Simulation summary

Formula & Symmetry & Case & Method & Remark & Result \\
\hline
Ti4InGaC2 & R-3m & - & DFT (PBEsol) & - & lowest optical phonon at the zone centre (negative if imaginary) 79.49 cm⁻¹ \\
C1 Ge6 Si6 Sn1 & R3m & - & MACE-MPA-0 (machine-learned potential) & - & lowest optical phonon at the zone centre (negative if imaginary) 30.57 cm⁻¹ \\
Ca2 In1 Pt2 & Immm & - & DFT (PBEsol) & - & lowest optical phonon at the zone centre (negative if imaginary) 70.14 cm⁻¹ \\
Nb2Ru3Sn2 & R3m & - & DFT (PBEsol) & - & lowest optical phonon at the zone centre (negative if imaginary) 115.1 cm⁻¹ \\
CdHg2ZnTe4 & I-4 & - & Stillinger-Weber (force field) & - & lowest optical phonon at the zone centre (negative if imaginary) 59.94 cm⁻¹ \\
AgCd5 & I4/mcm & - & DFT (PBEsol) & - & lowest optical phonon at the zone centre (negative if imaginary) 24.85 cm⁻¹ \\
HfCoGa2 & Cmcm & - & DFT (PBEsol) & - & lowest optical phonon at the zone centre (negative if imaginary) 97.09 cm⁻¹ \\
Hf1 In1 Pd2 & P4/mmm & - & MACE-MPA-0 (machine-learned potential) & - & lowest optical phonon at the zone centre (negative if imaginary) 71.95 cm⁻¹ \\
YPd2Tl3 & P6/mmm & - & PET-OMAD-S (machine-learned potential) & - & lowest optical phonon at the zone centre (negative if imaginary) -53.84 cm⁻¹ \\
Co3 Mn3 Ni2 & Immm & - & DFT (r2SCAN) & doubtful & lowest optical phonon at the zone centre (negative if imaginary) 67.66 cm⁻¹ \\
HfPtGe & P-62m & - & PET-MAD-S 1.6 (machine-learned potential) & - & lowest optical phonon at the zone centre (negative if imaginary) 43.16 cm⁻¹ \\
C$_{13}$H$_{11}$Br$_2$N$_2$Sb & Cm & at 4 GPa & DFT (PBEsol) & - & lowest optical phonon at the zone centre (negative if imaginary) 65.37 cm⁻¹; mean electronic relative permittivity 4.574; long-wavelength refractive index (mean over directions) 2.139 \\
Al4 Ni3 Ru2 W1 & P4mm & - & SevenNet-0 (machine-learned potential) & - & lowest optical phonon at the zone centre (negative if imaginary) 59.56 cm⁻¹ \\
C$_6$H$_{16}$Al$_2$Cl$_4$N$_2$ & P$\bar{1}$ & at 1 GPa & PET-OMAD-S+D3(BJ) (machine-learned potential) & - & lowest optical phonon at the zone centre (negative if imaginary) 61.67 cm⁻¹ \\
Li1 Mn1 N1 & Pmn2$_1$ & - & SevenNet-0 (machine-learned potential) & doubtful: it relaxed to a cell whose proportions differ from the given one's by over 8% & lowest optical phonon at the zone centre (negative if imaginary) 117.4 cm⁻¹ \\
O3 Sn1 Ti1 & Amm2 & - & DFT (PBEsol) & - & lowest optical phonon at the zone centre (negative if imaginary) -54.27 cm⁻¹; mean electronic relative permittivity 7.685; long-wavelength refractive index (mean over directions) 2.772 \\